With PBEsol, we obtain for ordered Sn0.5Ge2.5C (R3m) (+1.5% (0001) biaxial strain) (remark: without LO-TO splitting) a highest-frequency Γ mode without LO–TO splitting of 879 cm⁻¹. With PET-OMat-S (machine-learned potential), we obtain for LiCuAl2Se4 (I-42m) (remark: without LO-TO splitting) a highest-frequency Γ mode without LO–TO splitting of 398 cm⁻¹. Calculations on AlTe (Fm-3m) (+1.5% axial strain in the [001] direction) with LDA (remark: without LO-TO splitting) yield a highest-frequency Γ mode without LO–TO splitting of 162 cm⁻¹. Calculations on TiSnPtS6 (R3) (under 2 GPa pressure) with PET-MAD-S 1.6+D3(BJ) (machine-learned potential) (remark: without LO-TO splitting) yield a highest-frequency Γ mode without LO–TO splitting of 345 cm⁻¹. With PET-OMat-S (machine-learned potential), we obtain for Zr2CuAl2 (P4/mbm) (remark: without LO-TO splitting) a highest-frequency Γ mode without LO–TO splitting of 385 cm⁻¹. Calculations on LaTeO3F (P-1) (+1% axial strain in the [100] direction) with r2SCAN (remark: without LO-TO splitting) yield a highest-frequency Γ mode without LO–TO splitting of 788 cm⁻¹. With PBEsol, we obtain for W2Ta3 (C2/m) (using the Nb2Ta3 cell parameters) (remark: without LO-TO splitting) a highest-frequency Γ mode without LO–TO splitting of 163 cm⁻¹. With r2SCAN, we obtain for La3YS6 (P3m1) (remark: without LO-TO splitting) a highest-frequency Γ mode without LO–TO splitting of 292 cm⁻¹. With PET-OMat-S (machine-learned potential), we obtain for ordered Sr0.25Ca0.75S (P4/mmm) (remark: without LO-TO splitting) a highest-frequency Γ mode without LO–TO splitting of 279 cm⁻¹. With MACE-MPA-0 (machine-learned potential), we obtain for HfSi2GeO8 (Cmm2) (remark: without LO-TO splitting) a highest-frequency Γ mode without LO–TO splitting of 894 cm⁻¹. With PET-OMAD-S (machine-learned potential), we obtain for SrGeNb2O8 (C2/m) (-1% (001) biaxial strain) (remark: without LO-TO splitting) a highest-frequency Γ mode without LO–TO splitting of 898 cm⁻¹. Calculations on TiPdAu (I4mm) with vdW-DF-cx (remark: without LO-TO splitting) yield a highest-frequency Γ mode without LO–TO splitting of 224 cm⁻¹. With optB88-vdW, we obtain for CaRu2Ge2 (I4/mmm) (remark: without LO-TO splitting) a highest-frequency Γ mode without LO–TO splitting of 269 cm⁻¹. With rVV10, we obtain for Cu5SbTe2 (I4/mmm) (using the Ni5SbTe2 cell parameters) (remark: without LO-TO splitting) a highest-frequency Γ mode without LO–TO splitting of 204 cm⁻¹. Calculations on ordered InSb0.75P0.25 (Cm) with r2SCAN (remark: without LO-TO splitting) yield a highest-frequency Γ mode without LO–TO splitting of 283 cm⁻¹. With PBEsol, we obtain for LaZn4Si3 (P4/mmm) (remark: without LO-TO splitting) a highest-frequency Γ mode without LO–TO splitting of 444 cm⁻¹.